We ran ωB97M-V with measured sublimation enthalpies and rev-vdW-DF2's formation energy of the solid on the reaction 3 Rh(Me-amd)(CO)2(g) + 4/3 Si3H8(g) → Rh3Si4(s) + 3/2 CH3CHNCH3(g) + 3/2 CH3NCCH2(g) + 3 HCN(g) + 6 CO(g) + 25/3 H2(g) (Me-amd: N,N'-dimethylacetamidinate) (remark: this method missed its lab check) and found that its ΔH_298K for the reaction is 0.72 eV.

When the reaction Ir(C2H4)2Cp(g) + 2 Al(C2H5)3(g) → IrAl(s) + Al(C2H5)2Cp(g) + 5 C2H4(g) + C2H6(g) + H2(g) is calculated with CCSD(T) with measured sublimation enthalpies and rev-vdW-DF2's formation energy of the solid, the ΔH_298K for the reaction is -0.27 eV.

When the reaction 3 Ir(CH2CHCH2)(CO)3(g) + 5/2 Si2H6(g) → Ir3Si5(s) + 3 CH3CHCH2(g) + 9 CO(g) + 6 H2(g) is calculated with CCSD(T) with measured sublimation enthalpies and rev-vdW-DF2's formation energy of the solid, the ΔH_298K for the reaction is -4.38 eV.

We ran ωB97M(2) with measured sublimation enthalpies and rev-vdW-DF2's formation energy of the solid on the reaction MoCl5(g) + 13/2 Si2Cl6(g) → MoSi2(s) + 11 SiCl4(g) (remark: the same calculation in ωB97M-V missed its lab check) and found that its ΔH_298K for the reaction is -7.24 eV.

We ran ωB97M-V with measured sublimation enthalpies and rev-vdW-DF2's formation energy of the solid on the reaction Ti(CH3)Cl3(g) + 2 [AlI3]2(g) + 13/2 H2(g) → TiAl(s) + 3 AlCl(g) + CH4(g) + 12 HI(g) (remark: this method missed its lab check) and found that its ΔH_298K for the reaction is 15.54 eV.

When the reaction Ru(C6H6)(chd)(g) + 1/2 O2(g) → Ru(s) + 2 C6H6(g) + H2O(g) (chd: 1,3-cyclohexadiene) is calculated with ωB97M(2) with measured sublimation enthalpies (remark: the same calculation in ωB97M-V missed its lab check), the ΔH_298K for the reaction is -2.94 eV.

When the reaction MoO2(acac)2(g) + 2 SiH4(g) → Mo(s) + 2 Hacac(g) + 2 SiO(g) + 3 H2(g) (Hacac: acetylacetone (enol), acac: acetylacetonate) is calculated with ωB97M-V with measured sublimation enthalpies (remark: this method missed its lab check), the ΔH_298K for the reaction is 1.51 eV.

We ran ωB97M-V with measured sublimation enthalpies and rev-vdW-DF2's formation energy of the solid on the reaction Ta(CH3O)5(g) + 2 SiCl4(g) → TaSi2(s) + 5 CO(g) + 7/2 H2(g) + 8 HCl(g) (remark: this method missed its lab check) and found that its ΔH_298K for the reaction is 13.45 eV.

When the reaction 1/2 [IrCl3]2(g) + 3 HCOOH(g) → Ir(s) + 3 CO2(g) + 3/2 H2(g) + 3 HCl(g) is calculated with ωB97M(2) with measured sublimation enthalpies (remark: the same calculation in ωB97M-V missed its lab check), the ΔH_298K for the reaction is -2.37 eV.

When the reaction Ti(N(CH3)2)4(g) + Si2H6(g) → TiSi2(s) + 4 CH3NCH2(g) + 5 H2(g) is calculated with ωB97M-V with measured sublimation enthalpies and rev-vdW-DF2's formation energy of the solid (remark: this method missed its lab check), the ΔH_298K for the reaction is 3.16 eV.

We ran ωB97M-V with measured sublimation enthalpies on the reaction Rh(CH2CHCH2)3(g) + 9 (CH3)2NNH2(g) → Rh(s) + 9 CH3NCH2(g) + 9 HCN(g) + 33/2 H2(g) (remark: this method missed its lab check) and found that its ΔH_298K for the reaction is 10.89 eV.

When the reaction Ru(C6H6)(chd)(g) + 1/3 Si3H8(g) → RuSi(s) + 2 C6H6(g) + 7/3 H2(g) (chd: 1,3-cyclohexadiene) is calculated with ωB97M-V with measured sublimation enthalpies and rev-vdW-DF2's formation energy of the solid (remark: this method missed its lab check), the ΔH_298K for the reaction is -2.89 eV.

When the reaction NiCp2(g) + 2 SiH4(g) → NiSi2(s) + 1/2 CpH(g) + 15/4 C2H4(g) is calculated with ωB97M(2) with measured sublimation enthalpies and rev-vdW-DF2's formation energy of the solid (remark: the same calculation in ωB97M-V missed its lab check), the ΔH_298K for the reaction is -1.29 eV.

We ran ωB97M-V with measured sublimation enthalpies on the reaction 1/2 [NiCl2]2(g) + H2(g) → Ni(s) + 2 HCl(g) (remark: this method missed its lab check) and found that its ΔH_298K for the reaction is -0.58 eV.

We ran ωB97M(2) with measured sublimation enthalpies and rev-vdW-DF2's formation energy of the solid on the reaction 5 MoCl4(g) + 16 SiHCl3(g) → Mo5Si3(s) + 13 SiCl4(g) + 16 HCl(g) (remark: the same calculation in ωB97M-V missed its lab check) and found that its ΔH_298K for the reaction is -7.97 eV.

When the reaction IrCl(CO)3(g) + SiH3CH3(g) → IrSi(s) + 3 CO(g) + H2(g) + CH3(g) + HCl(g) is calculated with CCSD(T) with measured sublimation enthalpies and rev-vdW-DF2's formation energy of the solid, the ΔH_298K for the reaction is 1.76 eV.

We ran CCSD(T) with measured sublimation enthalpies and rev-vdW-DF2's formation energy of the solid on the reaction Ti(N(CH3)2)4(g) + 3 Al(C2H5)3(g) → Al3Ti(s) + 4 CH3NCH2(g) + 9 C2H4(g) + 13/2 H2(g) and found that its ΔH_298K for the reaction is 11.20 eV.

When the reaction Co(CO)3(NO)(g) + Si2H6(g) → CoSi2(s) + 3 CO(g) + 1/2 H2(g) + NH3(g) + H2O(g) is calculated with ωB97M(2) with measured sublimation enthalpies and rev-vdW-DF2's formation energy of the solid (remark: the same calculation in ωB97M-V missed its lab check), the ΔH_298K for the reaction is -1.64 eV.

We ran ωB97M(2) with measured sublimation enthalpies and rev-vdW-DF2's formation energy of the solid on the reaction 1/2 [RhCl(PF3)2]2(g) + 3/2 Al(C2H5)3(g) → RhAl(s) + 1/2 Al(C2H5)Cl2(g) + 2 PF3(g) + 2 C2H4(g) + 2 C2H6(g) (remark: the same calculation in ωB97M-V missed its lab check) and found that its ΔH_298K for the reaction is -1.86 eV.

When the reaction Ru(acac)3(g) + 6 Al(C2H5)3(g) → RuAl6(s) + 3 CH3CHCHC(CH3)O(g) + 27/2 C2H4(g) + 9/2 C2H6(g) + 3 H2O(g) (acac: acetylacetonate) is calculated with ωB97M(2) with measured sublimation enthalpies and rev-vdW-DF2's formation energy of the solid (remark: the same calculation in ωB97M-V missed its lab check), the ΔH_298K for the reaction is 5.16 eV.

We ran ωB97M-V with measured sublimation enthalpies and rev-vdW-DF2's formation energy of the solid on the reaction 2 Al(C2H5)3(g) + 1/2 [Cu(Me-amd)]2(g) → CuAl2(s) + CH3CHNCH3(g) + 6 C2H4(g) + HCN(g) + 7/2 H2(g) (Me-amd: N,N'-dimethylacetamidinate) (remark: this method missed its lab check) and found that its ΔH_298K for the reaction is 5.67 eV.

When the reaction 6 Pt(CH3)2(cod)(g) + 5 SiHCl3(g) → Pt6Si5(s) + 6 CH2CHCCH(g) + 12 C2H2(g) + 7 H2(g) + 12 CH3(g) + 15 HCl(g) (cod: 1,5-cyclooctadiene) is calculated with ωB97M-V with measured sublimation enthalpies and rev-vdW-DF2's formation energy of the solid (remark: this method missed its lab check), the ΔH_298K for the reaction is 60.59 eV.

We ran CCSD(T) with measured sublimation enthalpies on the reaction Pt(CH3)3Cp(g) + 2 H2(g) → Pt(s) + CpH(g) + 3 CH4(g) and found that its ΔH_298K for the reaction is -3.32 eV.

When the reaction 2 Ni(PF3)4(g) + SiH3N(CH3)2(g) → Ni2Si(s) + 8 PF3(g) + CH3NCH2(g) + 2 H2(g) is calculated with ωB97M(2) with measured sublimation enthalpies and rev-vdW-DF2's formation energy of the solid (remark: the same calculation in ωB97M-V missed its lab check), the ΔH_298K for the reaction is 7.08 eV.